Simulation summary

We ran DFT-PBE on β-quartz GeO₂ (external pressure of 12 GPa) and found that its conduction-band effective mass is 0.42 m₀.

When InGaN₂ in P3m1 ((112̄0) plane strained biaxially by -1.5%) is calculated with AM05, the conduction-band effective mass is 0.07 m₀.

When cubic perovskite YAlO3 in Pm-3m is calculated with r2SCAN+rVV10, the conduction-band effective mass is 0.46 m₀.

When γ-Si₃N₄ in Fd3̄m is calculated with DFT-PBE, the conduction-band effective mass is 0.38 m₀. Experimentally, Si3N4 (amorphous) has an electron mass of 0.5 m_e (film, approximate value).